DFT results

[r²SCAN+rVV10//rev-vdW-DF2] CH₂CHCC* dissociation to CHCHCC* + H* at the (111) surface of molybdenum (remark: not checked against measurements): energy change of the surface reaction, each species adsorbed on its own = -0.33 eV
[r²SCAN on r²SCAN+rVV10 geometries] bare, unpassivated amorphous InGaZnO₄, surface Zn atom (bonded to 3 O, and to F of the adsorbate; 1.7 Å below the adsorbate-free surface's top heavy atom) beside reacted CF2 (split into CF (on Ga and O) and F (on Ga and Zn)), adsorbate coverage of 0.86 per nm² (remark: one small patch, and a learned potential made the glass; other products may be lower): ground-state partial charge on Zn from Bader analysis = 1.34 e, final-state Bader charge of Zn, including the core-hole charge = 1.94 e